Simulation summary

## SnS2 [P-3m1], 1T polytype, in shear on (0001) along [2-1-10], other stresses relaxed
r2SCAN+rVV10 results
remark: the indices depend on the axes' setting, which may be turned 180° about c from the usual one
separation of the tin–sulfur neighbours most extended by the load when sheared to 7.8% strain: 2.579 Å
separation of the tin–sulfur neighbours most extended by the load when sheared to 8.8% strain: 2.579 Å
separation of the tin–sulfur neighbours most extended by the load when sheared to 10.5% strain: 2.578 Å